Crystal, Symmetry, Theory, Remark, Enthalpy of formation [eV atom⁻¹]
monoclinic ordered Ba4AuPTe0.5Se0.5S, "Pm, No. 6", PET-OMAD-S (machine-learned potential), -, -1.4
trigonal CrMoCN, "P3m1, No. 156", HSE06, doubtful: it includes the strain energy of another functional's geometry, 0.0
trigonal ScAu2Zn2Ga, "P-3m1, No. 164", SevenNet-l3i5 (machine-learned potential), -, -0.4
tetragonal SrPdZnSn2, "P4/nmm, No. 129", HSE06, doubtful: it includes the strain energy of another functional's geometry, -0.6
rhombohedral BaPdAg2Ga4, "R-3m, No. 166", r2SCAN+D3(BJ)-ATM, -, -0.3
tetragonal ordered ZnSe0.25S0.5Te0.25, "I-4, No. 82", HSE06, -, -0.8
Sr4PBr5, C2/m, OFR2, doubtful: it includes the strain energy of another functional's geometry, -2.1
tetragonal ordered CsKTe0.25Se0.75, "I4mm, No. 107", HSE06, -, -1.2
monoclinic Hf2TaTe6, "C2/m, No. 12", SevenNet-0 (machine-learned potential), doubtful: it includes the strain energy of another functional's geometry, -0.7
Si2Ge, P43212, r2SCAN, -, 0.2
hexagonal Ca9TeSe2C9, "P-62m, No. 189", AM05, doubtful: it includes the strain energy of another functional's geometry, -0.5
rhombohedral ordered Hf0.75Zr0.25S2, "R-3m, No. 166", r2SCAN+rVV10, doubtful: it includes the strain energy of another functional's geometry, -1.9
monoclinic In4GaAlSb6, "C2, No. 5", HSE06, -, 0.0
stannite-type copper zinc germanium selenide, -, vdW-DF3-opt2, doubtful: it includes the strain energy of another functional's geometry, -0.3
monoclinic ordered Hf0.5Zr0.5TaSe4, "C2/m, No. 12", optB88-vdW, doubtful: it includes the strain energy of another functional's geometry, -1.1
Cd2SnPbAs2Sb2, P1, r2SCAN+rVV10, doubtful: it includes the strain energy of another functional's geometry, 0.0